Calculated properties

At the r2SCAN level, Mn2RhPd (space group Cmmm) shows a states at the Fermi level per eV per atom of its element (Mn 3d) of 0.29, a states at the Fermi level per eV per atom of its element (Rh 4d) of 0.90 and a states at the Fermi level per eV per atom of its element (Pd 4d) of 0.26. According to r2SCAN, ZrPtZn (space group Cmcm) has a states at the Fermi level per eV per atom of its element (Zr 4d) of 0.91, a states at the Fermi level per eV per atom of its element (Pt 5d) of 0.18 and a states at the Fermi level per eV per atom of its element (Zn 3d) of 0.010. At the r2SCAN level, Rh2Al (space group Pnma) shows a states at the Fermi level per eV per atom of its element (Rh 4d) of 0.73 and a states at the Fermi level per eV per atom of its element (Al 3p) of 0.12. At the r2SCAN level, PdAg6Zn10 (space group P-31m) shows a states at the Fermi level per eV per atom of its element (Pd 4d) of 0.12, a states at the Fermi level per eV per atom of its element (Ag 4d) of 0.030 and a states at the Fermi level per eV per atom of its element (Zn 3d) of 0.004. According to r2SCAN+rVV10, CaLa4Bi5 (space group Immm) has a states at the Fermi level per eV per atom of its element (Ca 3d) of 0.19, a states at the Fermi level per eV per atom of its element (La 5d) of 0.19, a states at the Fermi level per eV per atom of its element (La 4f) of 0.094, a states at the Fermi level per eV per atom of its element (Bi 6s) of 0.002 and a states at the Fermi level per eV per atom of its element (Bi 6p) of 0.61. At the r2SCAN level, BaPtGa3 (space group I4mm) shows a states at the Fermi level per eV per atom of its element (Ba 5d) of 0.50, a states at the Fermi level per eV per atom of its element (Pt 5d) of 0.27, a states at the Fermi level per eV per atom of its element (Ga 4s) of 0.055 and a states at the Fermi level per eV per atom of its element (Ga 4p) of 0.40. At the r2SCAN level, HfZrRu2 (space group Fm-3m) shows a states at the Fermi level per eV per atom of its element (Hf 5d) of 0.14, a states at the Fermi level per eV per atom of its element (Zr 4d) of 0.16 and a states at the Fermi level per eV per atom of its element (Ru 4d) of 0.15. At the r2SCAN level, Y4Ru2Ag (space group R-3m) shows a states at the Fermi level per eV per atom of its element (Y 4d) of 0.56, a states at the Fermi level per eV per atom of its element (Ru 4d) of 0.26 and a states at the Fermi level per eV per atom of its element (Ag 4d) of 0.020. According to r2SCAN+U+rVV10, FeAmI6 (space group C2/m) has a states at the Fermi level per eV per atom of its element (Fe 3d) of 0.11, a states at the Fermi level per eV per atom of its element (Am 6d) of 0.014, a states at the Fermi level per eV per atom of its element (Am 5f) of 1.62 and a states at the Fermi level per eV per atom of its element (I 5p) of 0.38. According to r2SCAN, Pd2Cu2Ag7 (space group C2/m) has a states at the Fermi level per eV per atom of its element (Pd 4d) of 0.25, a states at the Fermi level per eV per atom of its element (Cu 3d) of 0.10 and a states at the Fermi level per eV per atom of its element (Ag 4d) of 0.043. According to r2SCAN+rVV10, AgPoBr4 (space group Cccm) has a states at the Fermi level per eV per atom of its element (Ag 4d) of 0.033, a states at the Fermi level per eV per atom of its element (Po 6p) of 0.53 and a states at the Fermi level per eV per atom of its element (Br 4p) of 0.084. At the r2SCAN level, ZrPt5Si (space group P4/mmm) shows a states at the Fermi level per eV per atom of its element (Zr 4d) of 0.11, a states at the Fermi level per eV per atom of its element (Pt 5d) of 0.11 and a states at the Fermi level per eV per atom of its element (Si 3p) of 0.16. At the r2SCAN level, SrIn4 (space group I4/mmm) shows a states at the Fermi level per eV per atom of its element (Sr 4d) of 0.14, a states at the Fermi level per eV per atom of its element (In 5s) of 0.035 and a states at the Fermi level per eV per atom of its element (In 5p) of 0.15. According to r2SCAN, Sm2Tl (space group Pmmn) has a states at the Fermi level per eV per atom of its element (Sm 5d) of 0.54, a states at the Fermi level per eV per atom of its element (Tl 6s) of 0.008 and a states at the Fermi level per eV per atom of its element (Tl 6p) of 0.23. At the r2SCAN level, Zr4Co3Rh (space group Pm) shows a states at the Fermi level per eV per atom of its element (Zr 4d) of 0.55, a states at the Fermi level per eV per atom of its element (Co 3d) of 0.40 and a states at the Fermi level per eV per atom of its element (Rh 4d) of 0.17. According to r2SCAN, Ca3EuPt2Si6 (space group P6/mmm) has a states at the Fermi level per eV per atom of its element (Ca 3d) of 0.13, a states at the Fermi level per eV per atom of its element (Eu 5d) of 0.16, a states at the Fermi level per eV per atom of its element (Eu 4f) of 0.72, a states at the Fermi level per eV per atom of its element (Pt 5d) of 0.099 and a states at the Fermi level per eV per atom of its element (Si 3p) of 0.19. At the r2SCAN level, CaRh2Al2 (space group P4/nmm) shows a states at the Fermi level per eV per atom of its element (Ca 3d) of 0.19, a states at the Fermi level per eV per atom of its element (Rh 4d) of 0.30 and a states at the Fermi level per eV per atom of its element (Al 3p) of 0.36. At the r2SCAN level, Mg2Ni3Si5 (space group Cmc21) shows a states at the Fermi level per eV per atom of its element (Ni 3d) of 0.21 and a states at the Fermi level per eV per atom of its element (Si 3p) of 0.24. According to r2SCAN, Nb2IrSi2 (space group P4/mbm) has a states at the Fermi level per eV per atom of its element (Nb 4d) of 1.65, a states at the Fermi level per eV per atom of its element (Ir 5d) of 0.70 and a states at the Fermi level per eV per atom of its element (Si 3p) of 0.11. At the r2SCAN level, Sc2Ga3Sn3 (space group Pmmm) shows a states at the Fermi level per eV per atom of its element (Sc 3d) of 0.58, a states at the Fermi level per eV per atom of its element (Ga 4s) of 0.094, a states at the Fermi level per eV per atom of its element (Ga 4p) of 0.25, a states at the Fermi level per eV per atom of its element (Sn 5s) of 0.082 and a states at the Fermi level per eV per atom of its element (Sn 5p) of 0.27. At the r2SCAN+U level, Eu2AmMoO6 (space group P-1) shows a states at the Fermi level per eV per atom of its element (Eu 5d) of 0.051, a states at the Fermi level per eV per atom of its element (Eu 4f) of 2.77, a states at the Fermi level per eV per atom of its element (Am 6d) of 0.024, a states at the Fermi level per eV per atom of its element (Am 5f) of 0.97, a states at the Fermi level per eV per atom of its element (Mo 4d) of 0.25 and a states at the Fermi level per eV per atom of its element (O 2p) of 0.088. According to r2SCAN, PdAu2Zn (space group I4/mmm) has a states at the Fermi level per eV per atom of its element (Pd 4d) of 0.18, a states at the Fermi level per eV per atom of its element (Au 5d) of 0.076 and a states at the Fermi level per eV per atom of its element (Zn 3d) of 0.006. At the r2SCAN level, Sr2PdIn2 (space group C2/m) shows a states at the Fermi level per eV per atom of its element (Sr 4d) of 0.42, a states at the Fermi level per eV per atom of its element (Pd 4d) of 0.18, a states at the Fermi level per eV per atom of its element (In 5s) of 0.037 and a states at the Fermi level per eV per atom of its element (In 5p) of 0.68. According to r2SCAN+rVV10, Er2YbSe4 (space group Pnma) has a states at the Fermi level per eV per atom of its element (Er 5d) of 0.009, a states at the Fermi level per eV per atom of its element (Yb 5d) of 0.007, a states at the Fermi level per eV per atom of its element (Yb 4f) of 2.44 and a states at the Fermi level per eV per atom of its element (Se 4p) of 0.004.